r2SCAN+rVV10 run on RuO4 on 1 ML OH-capped 4H-SiC(0001) (one OH atop each top Si), not dissociated, surface concentration 1.02E14 cm-2 (remark: not checked against measurements; the gap nearly closes, so it's sensitive to the cell and method; an idealized termination) finished: adsorption energy E_ads (negative = exothermic) = -0.40 eV
rev-vdW-DF2 run on CH2F2 on the bare CoSi2(111) surface, terminated by a complete Si-Co-Si trilayer, not dissociated, surface concentration 0.91E14 cm-2 (remark: not checked against measurements) finished: adsorption energy E_ads (negative = exothermic) = -0.18 eV
rev-vdW-DF2 run on adsorbed CH3CHNCH3 on Al/Ni-terminated NiAl(110) (remark: this method missed its lab check) finished: E_ads (negative if bound) = -0.98 eV, reaction energy to form it from the gases CH4, NH3 and H2 = 2.48 eV
r2SCAN+rVV10 run on HNEtMe adsorbed on Si(100)-(2×1), with one OH and one H on each dimer, and every OH on the same side of the row, not dissociated, surface concentration 0.85E14 cm-2 (remark: not checked against measurements) finished: adsorption energy E_ads (negative = exothermic) = -0.91 eV
r2SCAN+rVV10 run on Si2H6/α-cristobalite SiO2(101), single-silanol density 4.9 nm⁻², not dissociated, surface concentration 0.61E14 cm-2 (remark: this method missed its lab check) finished: adsorption energy E_ads (negative = exothermic) = -0.35 eV
RPBE//rev-vdW-DF2 run on Ru(acac)2(CO)2 adsorbed on Ru(10-15), acac: acetylacetonate (remark: the same calculation in rev-vdW-DF2 missed its lab check; some starts fell apart, so it may be short-lived) finished: E_ads (negative if bound) = 0.25 eV, formation energy taking Ru(s), CH4(g), H2O(g) and H2(g) as the reference states = 16.71 eV
RPA@PBEsol//r2SCAN+rVV10 run on MeNH2 adsorbed on amorphous HfO2 with 6.7 OH per nm², not dissociated, surface concentration 0.84E14 cm-2 (remark: not checked against measurements; one small patch, and a learned potential made the glass) finished: adsorption energy E_ads (negative = exothermic) = -1.11 eV
ωB97M-V//r2SCAN+rVV10 run on HNMe2 adsorbed on GaN(0001), with OH on three in four of the top Ga atoms and H2O on the rest, coverage 0.95 per nm², intact (remark: not checked against measurements; the slab has an unscreened polarization field; the surface is metastable, as it has a lower form; at best metastable, as a reacted form is lower in r2SCAN+rVV10) finished: adsorption energy E_ads (negative = exothermic) = -0.65 eV
RPA+rSE@PBEsol//r2SCAN+rVV10 run on H2O(ads) on freestanding ML-WS2, not dissociated, surface concentration 0.72E14 cm-2 (remark: not checked against measurements; probably bound too strongly, as single excitations are large) finished: adsorption energy E_ads (negative = exothermic) = -0.14 eV
RPA@PBEsol//r2SCAN+rVV10 run on acetylacetone (enol) adsorbed on bare anatase TiO2(101), not dissociated, surface concentration 0.86E14 cm-2 finished: adsorption energy E_ads (negative = exothermic) = -1.09 eV
rev-vdW-DF2 run on SiHCl3 on unpassivated TiN(100), not dissociated, surface concentration 0.86E14 cm-2 (remark: the same calculation in r2SCAN+rVV10 missed its lab check; at best metastable, as a reacted form is lower in r2SCAN+rVV10) finished: adsorption energy E_ads (negative = exothermic) = -1.68 eV
r2SCAN+rVV10 run on Ti(NMe2)4 adsorbed on bare C54-TiSi2(001), not dissociated, surface concentration 0.64E14 cm-2 (remark: not checked against measurements; partly dissociated, with a bond stretched by over 18%; the thin slab distorts; the surface is metastable, as it has a lower form) finished: adsorption energy E_ads (negative = exothermic) = -2.95 eV
rev-vdW-DF2//r2SCAN+rVV10 run on AlMe2(OiPr) adsorbed on bare rutile SnO2(110), coverage 0.78 per nm², intact (remark: not checked against measurements; the gap nearly closes, so it's sensitive to the cell and method; depends on the slab's thickness; counts from the monomer, though the vapour can be largely dimers; at best metastable, as a reacted form is lower in r2SCAN+rVV10) finished: adsorption energy E_ads (negative = exothermic) = -3.03 eV
rev-vdW-DF2//r2SCAN+rVV10 run on aniline adsorbed on amorphous Si3N4 with 4.3 NH2 and 4.3 NH per nm², not dissociated, surface concentration 0.86E14 cm-2 (remark: not checked against measurements; one small patch, and a learned potential made the glass; the surface is metastable, as it has a lower form) finished: adsorption energy E_ads (negative = exothermic) = -0.81 eV
rev-vdW-DF2 run on adsorbed H2 on Al-terminated Al3Ta(110) (remark: this method missed its lab check) finished: E_ads (negative if bound) = -0.06 eV
r2SCAN+rVV10//rev-vdW-DF2 run on AlH3(N(CH3)3) adsorbed on Al-terminated γ-TiAl(110) (remark: the same calculation in rev-vdW-DF2 missed its lab check; the slab's lower magnetic state isn't used) finished: E_ads (negative if bound) = -2.16 eV, formation energy taking Al(s), CH4(g), NH3(g) and H2(g) as the reference states = 0.77 eV